r²SCAN predicts that ZrVCo (space group Amm2) has a density of states at the Fermi level of 0.83 per eV per atom.